When SrAu2Al5 (space group Immm) is calculated with r2SCAN, the states at the Fermi level is 0.26 per eV per atom. We ran r2SCAN on Yb(NH<sub>2</sub>)<sub>2</sub> (space group #141) and found that its states at the Fermi level is 0.40 per eV per atom. When Ti<sub>4</sub>Ru<sub>5</sub>Ge (space group #123) is calculated with r2SCAN, the states at the Fermi level is 0.16 per eV per atom. We ran r2SCAN on CaLaMg14 (space group P-6m2) and found that its states at the Fermi level is 0.41 per eV per atom. We ran r2SCAN on CuAg<sub>3</sub>Zn<sub>4</sub> (space group #123) and found that its states at the Fermi level is 0.23 per eV per atom. We ran r2SCAN on Sc<sub>2</sub>GaAs (space group #63) and found that its states at the Fermi level is 0.43 per eV per atom. When CoPd<sub>2</sub>Pt<sub>9</sub> (space group #123) is calculated with r2SCAN, the states at the Fermi level is 1.31 per eV per atom. We ran r2SCAN on Sc4Pt2AgAu (space group R-3m) and found that its states at the Fermi level is 0.65 per eV per atom. When La2Pd15Ag2 (space group R-3m) is calculated with r2SCAN, the states at the Fermi level is 0.99 per eV per atom. We ran r2SCAN on Ca2Ag4Zn3Al (space group P-4m2) and found that its states at the Fermi level is 0.46 per eV per atom. When NaBeMnSe3 (space group Cmcm) is calculated with r2SCAN, the states at the Fermi level is 0.23 per eV per atom. When V3WAl (space group P-1) is calculated with r2SCAN, the states at the Fermi level is 0.82 per eV per atom. We ran r2SCAN on BaPt2Ga (space group Pmmn) and found that its states at the Fermi level is 0.31 per eV per atom. When Co3Ni4Ir (space group C2/m) is calculated with r2SCAN, the states at the Fermi level is 0.98 per eV per atom. When Ca2MgAu3Al4 (space group P-4m2) is calculated with r2SCAN, the states at the Fermi level is 0.48 per eV per atom. We ran r2SCAN on Sr<sub>3</sub>Sn<sub>2</sub>Ge<sub>2</sub> (space group #71) and found that its states at the Fermi level is 0.42 per eV per atom. When HfTiZn6 (space group P4/mmm) is calculated with r2SCAN, the states at the Fermi level is 0.58 per eV per atom. We ran r2SCAN on Sr3PtAu (space group Cmmm) and found that its states at the Fermi level is 0.38 per eV per atom. When ScPtCu (space group Cmcm) is calculated with r2SCAN, the states at the Fermi level is 0.41 per eV per atom. We ran r2SCAN on HfZr<sub>6</sub>Ti<sub>2</sub> (space group #191) and found that its states at the Fermi level is 0.89 per eV per atom. We ran r2SCAN on Heusler ScNi<sub>2</sub>Ga and found that its states at the Fermi level is 0.57 per eV per atom. We ran r2SCAN on Ti<sub>6</sub>IrCu (space group #139) and found that its states at the Fermi level is 0.97 per eV per atom. We ran r2SCAN on MnFeRuGe (space group #216) and found that its states at the Fermi level is 0.58 per eV per atom. We ran r2SCAN on ScNiPtAl (space group F-43m) and found that its states at the Fermi level is 0.34 per eV per atom.